First-principles data

When Sr on Cs's site in anti-CdCl2-type Cs2O [R-3m] is calculated with r2SCAN+rVV10 with HSE06 band edges, the no. of unpaired e⁻ (charge +1) is 0.00 and the no. of unpaired e⁻ (charge 0) is 1.
When the (101) surface of NaH2AsO4·H2O [P21/m] (ending in half a plane of H over 2 O) is calculated with r2SCAN+rVV10, the isotropic surface stress f (tensile positive) is 0.4 N/m.
We ran r²SCAN on CaWO₄ (calcium tungstate) [No. 88] and found that its formation energy relative to the convex hull is 0.0 meV per atom, its cohesive energy of the solid is 6.44 eV/atom, its ρ is 6.13 g/cm^3 and its spin-orbit-corrected formation energy per atom is -2.867 eV/atom. Experimentally, CaWO4 (I41/a) has a density of 6.06 g/cm³ (phosphor) and a formation enthalpy of -392.5 kcal/mol, or -2.837 eV/atom (298 K).
We ran r²SCAN on a neutral Ge vacancy in YNiGe3 [Cmmm] (site 4j at 0 0.06 0.5, Ge-rich) (remark: ends as Ni on Ge's site beside a vacancy of Ni) and found that its ΔEf is 1.59 eV.
We ran r²SCAN on the (103) surface of DyRh2Ge2 [I4/mmm] (ending in Rh over Ge) and found that its vacuum work function is 4.37 eV.
When BaCu₂GeSe₄ [No. 152] is calculated with r2SCAN+rVV10, the atomic volume is 24.6 A^3/atom.
When a chemically disordered alloy of AgIn₀.₃₅Al₀.₆₅Te₂ [No. 122] is calculated with r2SCAN+rVV10, the atomic volume is 31.3 A^3/atom.
When the Hf-vacancy pair (HfIn–VGa) in InGaZnO₄ (IGZO) [No. 10] (an ordered alloy) is calculated with HSE06 (remark: Hf_In–v_Ga can rearrange into a lower defect), the double acceptor level (1−/2−) above Ev is 1.39 eV and the double acceptor level (1−/2−) below Ec is 1.59 eV.
When Sb on the Sn site (SbSn) in Zn₂SnSiP₄ [No. 82] (in the growth that favours it most) is calculated with r2SCAN with HSE06 band edges, the charge-state +1 formation energy (EF at the VB maximum) is 0.10 eV, the charge-state 0 formation energy (EF at the VB maximum) is 1.50 eV and the charge-state -1 formation energy (EF at the VB maximum) is 3.28 eV.
We ran r2SCAN+rVV10 on niobium nickel selenide (Nb₂NiSe₅) [No. 63] and found that its energy of exfoliation is 20.9 meV Å⁻², its exfoliation energy is 71 meV per atom, its single-layer electronic density of states at the Fermi energy is 0.23 per eV per atom, its energy overlap between the valence and conduction bands of a single layer is 0.06 eV and its Φ_monolayer is 5.29 eV.
We ran r²SCAN on a neutral Te monovacancy (VTe) in A15 Nb₃Te (Te-rich) (remark: ends as Nb on Te's site beside a vacancy of Nb) and found that its ΔEf is 2.74 eV.
We ran r²SCAN on the (101) surface of LaMg4Pd [Pmma] (ending in half a plane of Mg over La) and found that its isotropic surface stress f (tensile positive) is 0.6 N/m.
We ran r2SCAN with HSE06 band edges on P on the As site (PAs) in Cd₂SiAs₄ [No. 62] (site 8d at 0.04 -0.01 0.67, in the growth that favours it most) and found that its charge-state 0 formation energy (EF at the VB maximum) is 0.16 eV.
When a (011̄2)-oriented surface of mercury cadmium oxide (HgCd₂O₃) [No. 166] (top layer Cd, then O) is calculated with r²SCAN, the perpendicular relaxation of the outermost cadmium atoms away from the slab's central plane is -0.50 Å.
When the (0001) surface of α-Mg3Bi2 [P-3m1] (ending in Mg over Bi) is calculated with r2SCAN+rVV10, the surface formation energy is 0.67 J m-2.
When F on the S site (FS) in Bi₂Se₂S [No. 160] (in the growth that favours it most) is calculated with r2SCAN+rVV10 with HSE06 band edges, the ΔHf (EF = E_VBM + Eg/2) is 0.17 eV.
When a (001)-oriented surface of niobium nickel phosphide (Nb₂NiP) [No. 11] (top layer Nb, then P) is calculated with r²SCAN, the surface formation energy is 2.73 J m-2.
We ran HSE06 on As on the Al site (AsAl) in alpha-alumina and found that its transition level (2−/4−) above Ev is 7.57 eV and its transition level (2−/4−) below Ec is 0.53 eV.
We ran r2SCAN+rVV10 with HSE06 band edges on a Mg monovacancy (VMg) in calcium magnesium telluride (Ca₅MgTe₆) [No. 12] and found that its double acceptor level (1−/2−) above Ev is 0.40 eV and its double acceptor level (1−/2−) below Ec is 1.97 eV.
When the (100) surface of Ni [Fm-3m] (ending in Ni over Ni) is calculated with r²SCAN, the sphere-integrated magnetisation of the outermost nickel atoms is 0.86 μB.
We ran HSE06 on F on the C site complexed with vanadium on the Si site in 4H-silicon carbide and found that its magnetic moment (q = +3) is 1 μB, its magnetic moment (q = +2) is 2 μB, its magnetic moment (q = 0) is 2 μB and its magnetic moment (q = -1) is 3 μB.
When the (100) surface of DyPd2Ga [Pnma] (ending in Dy over Ga) is calculated with r²SCAN, the perpendicular relaxation of the outermost dysprosium atoms away from the slab's central plane is -0.32 Å.
When GeNTe(023) [No. 12] (top layer half a plane of Te, then Ge, from the bulk band edges) is calculated with r2SCAN+rVV10, the E_vac − E_CBM is 3.86 eV.
When a (110)-oriented surface of scandium gallium oxide (ScGaO₃) [No. 15] (top layer O, then Sc) is calculated with r²SCAN, the surface formation energy is 1.29 J m-2.
When Hf₃GeO₈(111) [No. 215] (top layer 3 O, then O, from the bulk band edges) is calculated with r²SCAN, the IP is 8.16 eV.
We ran r2SCAN on a learned potential's paths on Sr vacancy hopping in layered perovskite strontium pyroniobate [No. 36] (ion charge: 2, path: the easiest that leads in all three directions) and found that its migration energy for three-dimensional diffusion is 3.16 eV.
When the (001) surface of CrB [Cmcm] (ending in CrB over CrB) is calculated with r²SCAN, the isotropic surface stress f (tensile positive) is 2.2 N/m.
When a random alloy of Ta0.5W0.5Se2 [P63/mmc] is calculated with r2SCAN+rVV10, the atomic volume is 21.4 A^3/atom.
We ran r²SCAN on a neutral O monovacancy (VO) in gadolinium molybdenum oxide (Gd₂Mo₄O₁₅) [No. 2] (site 2i at 0.11 0.88 0.17, O-rich) and found that its unrelaxed formation energy E_f is 4.46 eV and its change in net magnetic moment is 0.0 μB.
We ran HSE06 on a (101̄1)-oriented surface of barium calcium palladium oxide (Ba₃CaPdO₆) [No. 167] (top layer O, then BaCa, from the bulk band edges) and found that its IP is 4.39 eV.
We ran r²SCAN on the (001) surface of Pt2Si [I4/mmm] (ending in half a plane of Si over 2 Pt) and found that its isotropic surface stress f (tensile positive) is 0.3 N/m.
We ran r2SCAN+rVV10 on an excess electron self-trapped as a small polaron in strontium arsenide (Sr₃As₄) [No. 43] (remark: no self-trapped carrier was found) and found that its polaron binding energy is 0.00 eV.